DFT results

A phosphorus substitutional on sulfur (P_{S}) (site 1 of 3) in hexagonal LuLa3BeS7 [P6_3] (1/14 substitution) was studied in SOGGA, where its energy of substitution equals 3.23 eV.
Within LDA, a tellurium substitutional on sulfur (Te_{S}) (site 3 of 3) in monoclinic TlRbS5 [Cm] (1/20 substitution) (remark: doubtful: it includes the strain energy of another functional's geometry) is found to have an energy of substitution of 0.42 eV.
Sn substituting for Si in Ni6SiSb [P4/mmm] (1 in 4) was studied in rMS-RPBEl (remark: doubtful: it includes the strain energy of another functional's geometry), where its energy of substitution equals 1.17 eV.
A tellurium substitutional on copper (Te_{Cu}) in tetragonal CuO [P4_2/mmc] (1/16 substitution) was studied in r²SCAN+SOC, where its energy of substitution equals 1.14 eV.
Within HSE06, Au substituting for Mg in Mg2Ti3AlS8 [R-3m] (1 in 4) (remark: doubtful: it includes the strain energy of another functional's geometry) is found to have an energy of substitution of 3.64 eV.
An arsenic substitutional on antimony (As_{Sb}) in hexagonal Al3Ti10Sb3 [P-62m] (1/6 substitution) was studied in SCAN+rVV10 (remark: doubtful: it includes the strain energy of another functional's geometry), where its energy of substitution equals -0.94 eV.
Ru substituting for In (11-fold site) in Ni2In3 [P-3m1] (1 in 18) was studied in r2SCAN, where its energy of substitution equals 1.67 eV.
A silicon substitutional on oxygen (Si_{O}) (site 1 of 5) in triclinic CaGe2O5 (1/20 substitution) was studied in r²SCAN+D3(BJ), where its energy of substitution equals 6.03 eV.
Ru substituting for In (site 1 of 5) in In5AlP4Sb2 [P1] (1 in 20) was studied in HSE06 (remark: doubtful: it includes the strain energy of another functional's geometry), where its energy of substitution equals 1.18 eV.
A sulfur substitutional on carbon (S_{C}) (site 1 of 4) in trigonal ZrHf5C4N2 [P3m1] (1/16 substitution) was studied in HSE06, where its energy of substitution equals 1.23 eV.
Mg substituting for Ag (next to 6 Ag and 6 Pd) in Pd4Ag5 [I4/mmm] (1 in 15) was studied in r²SCAN+SOC (remark: doubtful: it includes the strain energy of another functional's geometry), where its energy of substitution equals -1.36 eV.
S substituting for O (next to 1 Ge, 1 Hf and 1 Sn) in HfSnGe2O8 [C2/m] (1 in 24) was studied in MACE-MPA-0+D3(BJ) (machine-learned potential), where its energy of substitution equals 4.45 eV.
An arsenic substitutional on silicon (As_{Si}) in triclinic Pd13Si2 [P-1] (1/4 substitution) was studied in PBEsol, where its energy of substitution equals 1.06 eV.
An indium substitutional on tin (In_{Sn}) in tetragonal Sn2Pt9Sc [P4/mmm] (1/4 substitution) was studied in optB88-vdW (remark: doubtful: it includes the strain energy of another functional's geometry), where its energy of substitution equals -0.63 eV.
O substituting for N in Ca2IrInN [P4/mmm] (1 in 6) was studied in r2SCAN, where its energy of substitution equals -1.90 eV.
Within PBEsol, Pb substituting for Ag in RbKAg2Te2 [P-3m1] (1 in 8) is found to have an energy of substitution of 1.24 eV.
Within r2SCAN, a phosphorus substitutional on sulfur (P_{S}) in trigonal Bi2La3S [P-3m1] (1/4 substitution) is found to have an energy of substitution of 0.99 eV.
A gallium substitutional on aluminum (Ga_{Al}) in tetragonal AlPtRhHf [I-4m2] (1/8 substitution) was studied in BLYP (remark: doubtful: it includes the strain energy of another functional's geometry), where its energy of substitution equals 0.71 eV.
Within r2SCAN, a tin substitutional on silicon (Sn_{Si}) in tetragonal ordered Ge0.9Si0.1 [I-4] (1/4 substitution) is found to have an energy of substitution of 0.28 eV.
An indium substitutional on silicon (In_{Si}) in hexagonal Co3Sc2Si [P6_3/mmc] (1/6 substitution) was studied in MACE-MPA-0 (machine-learned potential), where its energy of substitution equals 2.44 eV.
Within r²SCAN+rVV10+SOC, an iodine substitutional on sulfur (I_{S}) in hexagonal GaS (1/16 substitution) (remark: doubtful: it includes the strain energy of another functional's geometry) is found to have an energy of substitution of 2.12 eV.
Within MACE-MPA-0 (machine-learned potential), a copper substitutional on palladium (Cu_{Pd}) in tetragonal Ni2PtPdGe2 [P4mm] (1/4 substitution) is found to have an energy of substitution of 1.03 eV.
A sodium substitutional on titanium (Na_{Ti}) in hexagonal AlTi2N [P6_3/mmc] (1/16 substitution) was studied in optB86b-vdW (remark: doubtful: it includes the strain energy of another functional's geometry), where its energy of substitution equals 3.37 eV.
Within PET-MAD-S 1.6 (machine-learned potential), a sulfur substitutional on selenium (S_{Se}) in tetragonal Cu2Sc2Sr3O5Se2 [I4/mmm] (1/4 substitution) is found to have an energy of substitution of -0.20 eV.